crystal, system, theory, remark, bond length averaged over the stretching bonds [Å]
α-cristobalite SiO2(101) with 4.9 single silanols per nm², "band of the Si-O stretch of O bonded to Hf and Si (mixed with the O-C stretch of CH2 bonded to C and O; one mode per cell) at the reacting site after the step O-H* + Hf(OEt)4 → O-Hf(OEt)3* + EtOH, 1.6 nm² cell", rev-vdW-DF2, the product may have lower forms, 1.605